Calculated properties

1. β-Ga$_2$O$_3$, point defect $\mathrm{W_{Ga}}$, octahedral Ga site, charge state +2, 1 unpaired electron, no phonon–free-carrier scattering, 1×10²⁰ cm⁻³: PBEsol (partly with r²SCAN force constants) + T-matrix and Boltzmann transport (remark: the same calculation in r2SCAN missed its lab check on dopants that give free carriers; the defect's scattering is probably a little low; leaves out scattering by the defect's spin or reorientation) average inverse phonon lifetime due to defects at 1.5 THz 5.9 ns⁻¹, average inverse phonon lifetime due to defects at 2 THz 54 ns⁻¹, average inverse phonon lifetime due to defects at 3 THz 110 ns⁻¹, average inverse phonon lifetime due to defects at 4 THz 82 ns⁻¹, average inverse phonon lifetime due to defects at 6 THz 81 ns⁻¹